Mg2ZrTi in P4mm by DFT-r2SCAN -> a 2.989 Å, lattice constant c 9.550 Å, mass density 3.654 g/cc, nearest-neighbor distance averaged over all atoms 2.983 Å, minimum interatomic distance 2.977 Å
KBa2BiO5 in Immm, substitutional N impurity at the O site (next to 1 Bi), 1-in-20 replacement by DFT-HSE06 -> calculated largest eigenvalue gap in the neighborhood of the Fermi level 2.568 eV, calculated HOMO-LUMO gap 2.568 eV, total magnetic moment per cell 1 μB, maximum local spin moment 0.780 μB
SrLaIr in P3m1, neutral La-on-Ir antisite defect, 27-site supercell by DFT-r2SCAN -> DOS near E_F (about ±0.4 eV) 0.694 states/eV per atom
HfZr2Cr2N5 in C2/m by r2SCAN-L -> DOS near E_F (about ±0.4 eV) 0.353 states/eV per atom, spin polarisation of the electronic states near the Fermi level 6.30 %, maximum local spin moment 2.651 μB
ScZr3In3, (0001) slab, around 12 Å in thickness, indices relative to the ordered structure's axes, outermost In exchanged for Ga by DFT-r2SCAN -> DOS near E_F (about ±0.2 eV) 0.802 states/eV per atom
CuInSn, (101) slab, roughly 11 Å in thickness, a {111} face of the cubic parent, outermost indium substituted with gold by DFT-PBEsol -> DOS near E_F (about ±0.2 eV) 0.468 states/eV per atom
Cs2LiPO4 in Cmc2_1, substitutional Pt impurity at the Li site, 1-in-4 replacement by DFT-PBEsol -> calculated largest eigenvalue gap in the neighborhood of the Fermi level 3.179 eV, calculated HOMO-LUMO gap 0.442 eV
Ti2Mo3 (11-20) in R-3m, 13.2 Å thick film by DFT-PBEsol -> calculated bandgap 0.00 eV
CV2 in P-3m1 by sX-LDA -> DOS near E_F (about ±0.4 eV) 0.403 states/eV per atom
ZnMoO4 in C2/m, neutral Mo vacancy (site 2 of 2), vs. pure elements, 24 atoms/cell by DFT-HSE06 -> formation enthalpy 10.70 eV
LaBr2, 2D form by SCAN+rVV10 -> electron work function 4.08 eV
Al2PSb (110) in I-42d, 4.1 Å thick film by r2SCAN+D3(BJ) -> CBM depth below vacuum 3.65 eV
BeZn4Se3Te2 (100) in Imm2, 8.1 Å thick film by DFT-HSE06 -> E_surf 0.28 J m⁻²
MgSO4 in I-4 by r2SCAN+D3(BJ) -> calculated bandgap 6.33 eV
Y5Sc3 in P4mm, neutral Sc vacancy (next to 6 Sc and 6 Y), 32-site supercell by DFT-r2SCAN -> average outward displacement of the defect's nearest neighbors 0.008 Å, greatest distance moved by any host atom 0.394 Å
CaAuZn3 (100) in I4mm, 4.1 Å thick film by HSE03 (remark: doubtful: it includes the strain energy of another functional's geometry) -> E_surf 0.85 J m⁻²